Simulation summary

Compound  Space group  Method  Remark  Net moment [μB per atom]
Li8Al  P-3m1  GGA-PBE  -  0.00
SeO2  P21/m  r²SCAN+rVV10  -  0.02
Li14Ba2Pt3  R-3m  r²SCAN  -  0.00
thallium magnesium trichloride (TlMgCl3)  Pnma  r²SCAN+rVV10  -  0.00
Sr4CoFeN4  Cm  r²SCAN  -  0.00
BeB6  C2/m  GGA-PBE  -  0.00
Lu5Cr3O12  P1  r²SCAN+U  the magnetic order is undecided  0.45
BaSrIn2Sn2  P63/mmc  r²SCAN  -  0.00
Mn2Cr4Se7S  R3m  r²SCAN  -  1.57
Na2Cu2TeO6  C2/m  r²SCAN  -  0.00
CoAl3O6  R3  r²SCAN  -  0.00
NaPt  P6_3/mmc  r²SCAN  -  0.00
Pr3MnBi5  P6_3/mcm  r²SCAN  4f moments left out  0.43
Ho3Hg  P2_1/m  r²SCAN  4f moments left out  0.00
strontium tellurate (SrTeO4)  Pbcn  r²SCANh  -  0.00
Ge5As4Te5  R3m  r²SCAN+D4  -  0.00